When Ga4K2O7 (#162) is calculated with PBE0, the theoretical smallest direct gap is 5.63 eV, the theoretical band gap with SOC is 5.59 eV, the ρ is 5.03 g/cm^3 and the decomposition energy ΔE_d (compound minus competing phases) is 15 meV per atom.